CaCoSi in P4/nmm
functional: MACE-MPA-0 (machine-learned potential)
remark: doubtful: it relaxed to a cell whose proportions differ from the given one's by over 8%
ΔEf: -0.6 eV per atom

Ta2S in P4/nmm
functional: r²SCAN+D3(BJ)
ΔEf: -0.7 eV per atom

ordered TaMo0.5W0.5N in P2_1/m, 2 + 2 superlattice
functional: MS2
remark: doubtful: it includes the strain energy of another functional's geometry
ΔEf: -0.8 eV per atom

IrAgCo6Ta2Nb2 in R3m, 1 + 1 superlattice
functional: r2SCAN
ΔEf: 0.1 eV per atom

BiLi2Sr2SbTe6 in P-1, 2 + 2 superlattice
functional: HSE06
ΔEf: -1.0 eV per atom

CuLiSrO2 in P-4m2, 2 + 2 superlattice
functional: MACE-MPA-0 (machine-learned potential)
ΔEf: -1.8 eV per atom

cubic Laves phase Co2Nb
functional: SevenNet-0 (machine-learned potential)
ΔEf: -0.2 eV per atom
expt.: formation enthalpy = -13.7 kcal/mol (298 K)

ordered Mg0.5Cd0.5At2 in P222_1, 4 + 4 superlattice
functional: HSE06
ΔEf: -1.1 eV per atom

In4NiCuAg2 in P-6m2, 2 + 2 superlattice
functional: MACE-MPA-0 (machine-learned potential)
ΔEf: 0.1 eV per atom

AlSe in I4/mmm
functional: r2SCAN
ΔEf: -0.6 eV per atom

HfPtCo2Ni2 in P-4m2, 4 + 4 superlattice
functional: SevenNet-0 (machine-learned potential)
ΔEf: -0.5 eV per atom

Ir2NbTiSiGe in P-6m2, 2 + 2 superlattice
functional: MS-PBEl
remark: doubtful: the cell's symmetry or starting geometry may have kept it from a lower structure
ΔEf: -0.8 eV per atom

BiInTe2 in R-3m
functional: HSE06
ΔEf: -0.3 eV per atom

ordered TaZrInAl0.5Ga0.5 in P4mm, 2 + 2 superlattice
functional: PBEsol
ΔEf: -0.2 eV per atom

Co2MoCrTi4 in P4/mmm, 1 + 1 superlattice
functional: PBEsol
ΔEf: -0.2 eV per atom

ordered Hg0.5Cd0.5S0.5Te0.5 in R3m
functional: AM05
remark: doubtful: it includes the strain energy of another functional's geometry
ΔEf: -0.3 eV per atom

rock-salt InN
functional: PET-OMat-S (machine-learned potential)
ΔEf: 0.2 eV per atom
expt.: InN (P63mc): formation enthalpy = -17 kJ/mol

Ni2Mn2Pt in P4/n, 2 + 2 superlattice
functional: PET-OMat-S (machine-learned potential)
ΔEf: -0.1 eV per atom

Cu3KRb2AsP in R3m
functional: MACE-MPA-0 (machine-learned potential)
ΔEf: -0.3 eV per atom

Pt5IrW2 in Amm2
functional: PBEsol
ΔEf: -0.2 eV per atom

GaAgLiBa in P2/m, 1 + 1 superlattice
functional: WC
remark: doubtful: it includes the strain energy of another functional's geometry
ΔEf: -0.3 eV per atom

RhNiW in Amm2, 1 + 1 superlattice
functional: MS-PBEl
remark: doubtful: it includes the strain energy of another functional's geometry
ΔEf: -0.1 eV per atom

ordered CoAl0.5Ga0.5Ge in P2_1/c, 2 + 2 superlattice
functional: BEEF-vdW
ΔEf: -0.2 eV per atom

Cu2LaMg in P6_3/mmc
functional: SevenNet-0 (machine-learned potential)
ΔEf: -0.2 eV per atom

L12 Co3Ti in Pm-3m
functional: SevenNet-l3i5 (machine-learned potential)
ΔEf: -0.3 eV per atom

ordered Ba0.5Sr0.5Ag2Al in C2/m, 2 + 2 superlattice
functional: PBEsol
ΔEf: -0.2 eV per atom

ordered Ta0.5Nb0.5Fe2Pt in P4/mmm, 1 + 1 superlattice
functional: vdW-DF
remark: doubtful: it includes the strain energy of another functional's geometry
ΔEf: -0.2 eV per atom

ordered HfV2As0.5P0.5 in Amm2, 1 + 1 superlattice
functional: PBEsol
ΔEf: -0.7 eV per atom

Mo3Cr3Ge2 in R-3, 2 + 2 superlattice
functional: HSE06
ΔEf: 0.3 eV per atom

TaNbCSe2, sheet
functional: LDA
remark: doubtful: it includes the strain energy of another functional's geometry
ΔEf: -0.8 eV per atom

SnAg2P2 in P-3m1
functional: HSE06
remark: doubtful: it includes the strain energy of another functional's geometry
ΔEf: 0.2 eV per atom

BaPtRuGe2 in I-4m2
functional: PBEsol
ΔEf: -0.6 eV per atom